DFT results

CrMoN2 (space group P4/mmm); LDA (remark: doubtful: it includes the strain energy of another functional's geometry); ΔH_f -0.51 eV/atom
Cs4SrCo3F12 (space group P1); PBE+U; ΔH_f -2.92 eV/atom
Li8Eu7Sn10 (space group Cmmm); PBE+U; ΔH_f -0.52 eV/atom
Ta2O5 (tantala) (space group Pmm2); SevenNet-0 (machine-learned potential) (remark: doubtful); ΔH_f -2.85 eV/atom; vs lab value: Ta2O5 (phase not stated): formation enthalpy = -2062 kJ/mol
LaTiO2Se (space group P4/mmm); SevenNet-0 (machine-learned potential); ΔH_f -2.36 eV/atom
K2Li2Ta3NbO12 (space group R3); GGA-PBE (remark: doubtful: it includes the strain energy of another functional's geometry); ΔH_f -2.65 eV/atom
TiMoN2 (space group P-3m1); PET-OMat-S (machine-learned potential); ΔH_f -1.01 eV/atom
CuSnO2 (space group P4mm); LDA; ΔH_f -0.92 eV/atom
Pt2MnSe3 (space group P-3m1); GGA-PBEsol; ΔH_f -0.23 eV/atom
ordered W0.5Mo0.5S2 (space group P-6m2); optB88-vdW (remark: doubtful: it includes the strain energy of another functional's geometry); ΔH_f -1.04 eV/atom
CdPbSe2 (space group P-6m2); revTPSS (remark: doubtful: it includes the strain energy of another functional's geometry); ΔH_f -0.28 eV/atom
FePt4Ni3 (space group P4mm); GGA-PBEsol; ΔH_f -0.09 eV/atom